Calculated properties

N1 Ta1 (P-6m2), Ca diffusion by exchange with a vacancy, substitutional on the Ta site, paired with V_Ta | r²SCAN (remark: a structure wasn't relaxed in its final electronic state) | Q_Bader(Ca), lowest-energy state: 1.28 e | Ca magnetic moment in the lowest-energy configuration: 0.12 Bohr magnetons | relaxation volume in the lowest-energy state: 0.0 Å^3 | nearest calcium-nitrogen separation in the lowest-energy state: 2.27 Å | nearest calcium-tantalum separation in the lowest-energy state: 2.83 Å
C1 Ti1 (Fm-3m), Ca-for-Ti substitution | r²SCAN | q_Bader(Ca): 1.24 e | local magnetic moment on Ca: 0 Bohr magnetons | V_rel: 9.0 Å^3 | shortest calcium-carbon distance: 2.29 Å
N1 Nb2 (P-31m), Ca diffusion by exchange with a vacancy, substitutional on the Nb site, paired with V_Nb | r²SCAN | QTAIM (Bader) net atomic charge of Ca at the saddle point: 1.19 e | Ca magnetic moment at the saddle point: 0 Bohr magnetons | relaxation volume at the saddle point: 4.5 Å^3 | nearest calcium-nitrogen distance at the transition state: 2.27 Å
m-HfO2, defect pair of a Ca-for-Hf substitution and a S-for-O substitution, charge 0, on the O site with 3 Hf at 2.04 to 2.14 Å, atom: Ca with 6 O at 2.15 to 2.38 Å and 1 S at 2.67 Å, part of the defect | r²SCAN | Ca Bader charge q (ground state): 1.54 e